Calculated properties

RPBE ΔSCF on r2SCAN+rVV10 geometries gives a Si atom (in C8H21N2Si; bonded to H and 2 N, and to O of the surface) of reacted SiH2(NHtBu)2 (split into C8H21N2Si (on O) and H (on Mo)) on Mo(110), with half a layer of O in threefold hollows (2×1) (coverage 0.55 per nm²) (remark: not checked against measurements; other products may be lower) a core-level Si 2p3/2 binding-energy shift (relative to Si bonded to 2 H and 2 N in gaseous SiH2(NHtBu)2, after adding the adsorbate-free surface's work function) of 0.46 eV. transition-state theory on RPBE//r2SCAN+rVV10 predicts that the reaction O-Mn(iPr-amd)* + N2H4 → O-Mn(NHNH2)* + HiPr-amd (co-reactant's ligand exchange; following O-H* + Mn(iPr-amd)2 → O-Mn(iPr-amd)* + HiPr-amd; the grafted Mn is bonded to one O and one OH of the surface; iPr-amd = N,N'-diisopropylacetamidinato) on hydroxylated α-cristobalite SiO2(101) with 4.9 single silanols per nm² (in-plane supercell area 1.63 nm²) (remark: r2SCAN+rVV10 missed its lab check on barriers; a barrierless path may exist; a lower path may exist; the products lie above the transition state) has a lg(k/s⁻¹), adsorbed state → TS, at 400 °C of 10.5. PBEsol on r2SCAN geometries predicts that an iridium atom occupying a nitrogen lattice site (Ir(N)) in Nb4N3 in I4/mmm (most favorable crystallographically distinct site) (remark: not checked against measurements) has a dissolution energy of Ir with bulk Ir and N2 as reference states of 7.28 eV. DFT-HSE06 gives a scandium atom occupying an aluminum lattice site adjacent to a lithium atom occupying an aluminum lattice site (Sc(Al)–Li(Al)) in aluminium nitride (charge +1, spin 3/2, about Cs symmetry, nucleus: N with 3 Al at 1.91 to 1.94 Å and 1 Li at 2.11 Å, with the most spin) a smallest-magnitude principal value of the ¹⁴N hyperfine tensor of -4.72 MHz, an intermediate-magnitude principal value of the ¹⁴N hyperfine tensor of -4.77 MHz, an A(¹⁴N) principal value (largest in magnitude) of 28.9 MHz and a part of the ¹⁴N hyperfine constant a_iso due to core-electron spin polarization of -11.3 MHz. DFT-HSE06 predicts that interstitial H in zinc-blende InP in F-43m (charge 0, spin 1/2, about C3v symmetry, nucleus: P with 4 In at 2.55 to 2.56 Å, 6.49 Å from the atom with the most spin, mean of 3 alike) (remark: this charge is never the stable one; the isotropic part lacks core polarization) has an isotropic hfcc a(³¹P) of 42.6 MHz and a b(³¹P) (A∥ = a + 2b) of 4.78 MHz. LAK on r2SCAN geometries gives an O atom (bonded to 3 Ga; 3.81 Å from the defect) at an O vacancy holding two H (charge +2; as one H on metal and a hydroxyl; the missing O was bonded to 1 In and 2 Ga; nearest metals Ga at 1.8 Å, Ga at 1.9 Å, In at 2.3 Å, Ga at 3.1 Å and Ga at 3.3 Å) in In-Ga-O in the amorphous phase (In:Ga at. ratio 1:5) (remark: such values missed their lab check; a learned potential made the glass) a ¹⁷O quadrupole coupling C_Q (eQV_zz/h) of 5.58 MHz. r2SCAN+rVV10//rev-vdW-DF2 predicts that the elementary step N2H4* → 2 NH2* on an Rh(211) slab with 1.7 EtCp/nm² precoverage (slab cell with a surface area of 1.78 nm²) (remark: the same calculation in rev-vdW-DF2 missed its lab check on clean surfaces' barriers; the slab's lower magnetic state isn't used) has a transition-state energy relative to the adsorbed reactant of 0.39 eV and an E_a,rev (from separately adsorbed products) of 2.77 eV. DFT-r2SCAN predicts that an In atom (with a share of the trapped electrons; neighbours O at 2.07, 2.13 and 2.13 Å; H at 2.34 Å; nearest metal In at 2.97 Å; 1.66 Å from the defect) at an O vacancy with one H 3.6 Å away (charge -1; as H on metal; the missing O was bonded to 3 In and 1 Zn; the metals nearest to the vacant site are In at 1.7 Å, In at 2.0 Å, In at 2.3 Å, In at 3.5 Å and In at 3.9 Å) in In-Ga-Zn oxide (amorphous, 10:1:1 metal atomic ratio) (remark: not checked against measurements; a learned potential made the glass; it may ionize in a larger cell; metals trap two of the electrons, and in HSE06 such forms are almost never as stable as charge +1; without the cell's charged background, about 0.2 eV higher per unit of positive charge; with the core hole its sign may differ) has an In 1s BE shift (initial state only) vs. mean In BE of the defect-free film of 0.54 eV and a change in the atom's initial-state In 1s binding energy on introducing the defect of 0.49 eV. transition-state theory with Eckart tunneling on r2SCAN-D4//ωB97X-D3(BJ) gives the vapor-phase conversion of SnHCl and SiH4 into SnH2 and SiH3Cl by exchange of ligands (remark: not checked against measurements) a log₁₀ of the second-order rate constant (cm³ molecule⁻¹ s⁻¹) in the infinite-pressure limit at 100 °C of -21.2, a log₁₀ of the second-order rate constant (cm³ molecule⁻¹ s⁻¹) in the infinite-pressure limit at 200 °C of -19.4, a log₁₀ of the second-order rate constant (cm³ molecule⁻¹ s⁻¹) in the infinite-pressure limit at 300 °C of -18.3 and a log₁₀ of the second-order rate constant (cm³ molecule⁻¹ s⁻¹) in the infinite-pressure limit at 400 °C of -17.4. PBEsol on HSE06 geometries gives a magnesium atom occupying a boron lattice site adjacent to a magnesium atom occupying a boron lattice site (Mg(B)–Mg(B)) in zinc-blende boron nitride (charge 0, spin 1, about C2v symmetry, nucleus: B with 4 N at 1.47 to 1.59 Å, 1.47 Å from the atom with the most spin, mean of 2 alike) (remark: probably depends on the cell's size; a mean over unlike nuclei or directions) an isotropic ¹¹B hyperfine coupling constant of -5.56 MHz, a ¹¹B anisotropic hyperfine constant b (A∥ = a + 2b) of 0.86 MHz and an integrated spin magnetization in the atom's Voronoi volume of 0.002 electrons. DD-r2SCAN + one-dimensional multiphonon theory with HSE06 coupling gives a substitutional nitrogen impurity adjacent to a substitutional gold impurity (N(Si)–Au(Si)) in elemental silicon (overall spin moment 1 μB when the defect charge is +1, 2 μB when it is 0) (remark: the spin is unsure; the carrier changes its orbital on the way; from an extrapolated curve; such values missed their lab check badly, and real capture can be far faster) a hole-capture cross section of the 0 charge state at 300 K, direct multiphonon process of 1.3e-14 cm². r2SCAN-D4/SMD//B3LYP-D4 predicts that the aqueous reaction H3PO4 + Si(OH)3(NHSiF3) → Si(OH)3(NH2) + SiF3(OP(O)(OH)2) (undissociated molecules at 1 mol/L in pure water, no explicit solvent) (remark: checked against only a few measurements) has a Gibbs free energy of reaction at 25 °C of -9.3 kJ/mol. r2SCAN on HSE06 geometries predicts that W on Hf's site next to a vacancy of Hf in monoclinic HfO2 in P21/c (charge -3, spin 1/2, about C1 symmetry, nucleus: Hf with 7 O at 2.04 to 2.23 Å, 3.44 Å from the atom with the most spin) has an integrated spin magnetization in the atom's Voronoi volume of 0.007 electrons. DD-PBE0 on HSE06 geometries gives a palladium atom occupying a gallium lattice site (Pd(Ga)) in gallium(III) arsenide (charge -1, spin 1, about C3v symmetry, nucleus: Pd with 4 As at 2.44 to 2.46 Å, part of the defect and with the most spin) (remark: the ground state is unsure; sensitive to the k-mesh) an integrated spin magnetization in the atom's Voronoi volume of 0.634 electrons. r2SCAN with semicore states gives an O atom (bonded to 3 Ga at 1.82 to 1.92 Å) in amorphous form of Ga2O3 (defect-free quenched configuration #7) (remark: such values missed their lab check; a learned potential made the glass) a ¹⁷O quadrupole coupling C_Q (eQV_zz/h) of 5.42 MHz. r2SCAN+rVV10 predicts that the band of the symmetric Ir-Si stretch of SiH bonded to three Ir (mixed with the bend of IrH bonded to 9 Ir and Si; 2 modes per cell) at the reacting site after the step SiH2Cl* → SiH2* + Cl* (earlier: SiH2Cl2 dissociates at its bond to Cl) on clean Ir(111) surface (1.0 nm² per periodic cell) (remark: one H had left the Si atom beforehand, which the equation doesn't show; the product may have lower forms) has an average length of the stretching bonds of 2.316 Å, a longitudinal interatomic force constant (Cartesian IFC) of the bond of 9.7 eV/Å² and a contribution of the assigned motion to the band of 50 %. DD-r2SCAN predicts that a zinc vacancy adjacent to an indium atom occupying a zinc lattice site (V(Zn)–In(Zn)) in zinc(II) oxide (overall spin moment 1 μB when the defect charge is 0, 0 μB when it is -1) has a mass-weighted displacement ΔQ between charge states 0 and -1 of 2.55 amu^½ Å and a maximum atomic displacement between charge states 0 and -1 of 0.17 Å. DFT-HSE06 predicts that the copper interstitial adjacent to a magnesium atom occupying an aluminum lattice site (Cu(i)–Mg(Al)) in alpha-aluminium oxide (charge +1, spin 1/2, about C1 symmetry, nucleus: O with 4 Al at 1.91 to 2.11 Å and 1 Cu at 1.96 Å, 1.96 Å from the atom with the most spin) has a ¹⁷O A-tensor eigenvalue of smallest magnitude of -17.5 MHz, a ¹⁷O A-tensor eigenvalue of intermediate magnitude of -17.5 MHz, an oxygen-17 hyperfine interaction tensor eigenvalue farthest from zero of -56.7 MHz and a core contribution to the ¹⁷O Fermi contact term of 9.93 MHz. DFT-r2SCAN predicts that a tantalum atom occupying a hafnium lattice site adjacent to a lanthanum atom occupying a hafnium lattice site (Ta(Hf)–La(Hf)) in hafnium zirconate in Pc (ordered alloy, ground-state structure in each charge state) (remark: the supercell may bias an open shell's anisotropy; not checked against measurements) has a slope of defect formation energy vs. (001) biaxial tensile strain, charge state -1, Fermi level at VBM of -217 meV/% and a rate of change of formation energy with axial tensile strain, stress applied along [100] only, charge -1, electron chemical potential at the valence band maximum of -35 meV/%. PBEsol on HSE06 geometries gives a silicon vacancy adjacent to a sulfur atom occupying a carbon lattice site (V(Si)–S(C)) in 4H-carborundum (4H polytype, charge 0, spin 1, on the hexagonal site of C and the hexagonal site of Si, about Cs symmetry, nucleus: Si with 4 C at 1.83 to 1.90 Å, 1.83 Å from the atom with the most spin, mean of 2 alike) an integrated spin magnetization in the atom's Voronoi volume of 0.006 electrons. DFT-r2SCAN predicts that a Zn atom (with a share of the trapped electrons; neighbours O at 1.99, 2.03 and 2.13 Å; nearest metal Zn at 2.67 Å; 1.44 Å from the defect) at an O vacancy (charge 0; the missing O was bonded to 4 Zn; nearest metals Zn at 1.4 Å, Zn at 1.6 Å, Zn at 1.7 Å, Zn at 2.3 Å and Zn at 3.1 Å) in amorphous In-Zn oxide (In:Zn = 1:2) (remark: not checked against measurements; a learned potential made the glass; with the core hole its sign may differ) has a Zn 1s BE shift (initial state only) vs. mean Zn BE of the defect-free film of 0.72 eV and a change in the atom's initial-state Zn 1s binding energy on introducing the defect of 1.04 eV. r2SCAN on r2SCAN+rVV10 geometries gives the reaction Si-O + CH3OH → Si-OCH3 + H-O of one molecule with one Si-O bond in carbon-doped oxide (SiCOH) with one CH3 for every three Si (amorphous Si30C10O55H30 model) (one site chosen for a low-lying TS, d(Si–O) = 1.63 Å, ∠Si–O–Si = 126°, 4 O on the attacked Si, 2 Si on the leaving O) (remark: barely checked against measurements; the glass is a bond-switching model; probably about 0.2 eV too low, to judge by coupled cluster on molecules) a saddle-point energy (isolated molecule + pristine glass taken as zero) of 0.57 eV and an activation energy E_a from the lowest-energy pre-reaction state at the bond of 0.90 eV. DD-r2SCAN gives interstitial zirconium (Zr(i)) in monoclinic zirconium oxide (overall spin moment 1 μB when the defect charge is +3, 0 μB when it is +2) (remark: the host also self-traps holes; such values missed their lab check) an E_em for hole capture at q = +2 (vertical, if radiative) of 3.32 eV and a vertical photoionisation energy for hole release from charge state +3 of 4.88 eV. DLPNO-CCSD(T)/CBS//B3LYP-D4 plus ωB97M-V/SMD solvation predicts that the transformation of SiH(CH3)2(OSiH3) + H3PO4 into P(O)(OH)2(OSiH(CH3)2) + SiH3(OH) with H2O as the solvent (1 M in pure H2O, no dissociation, no explicit solvent waters) (remark: checked against only a few measurements) has a Gibbs free energy of reaction at 25 °C of 3.6 kJ/mol.